Calculated properties

r2SCAN+rVV10 gives the reaction Hf(NMe2)4 → HfC8H24N4(H)* (in which the surface's O-H bond parts, with what it took from the surface in brackets; Hf(NMe2)4 = tetrakis(dimethylamido)hafnium) at a full inhibitor layer of trichloro(propyl)silane (bound by Si(nPr)Cl3 + H* → SiC3H7Cl2* + HCl; 2.5 per nm²), less one molecule per cell, on amorphous HfO2 with 6.7 OH per nm² (1.19 nm² cell) (remark: one patch of a glass that a learned potential made) a dTS(N–H), reacting atoms of 1.32 Å and a dTS(O–H), reacting atoms of 1.20 Å.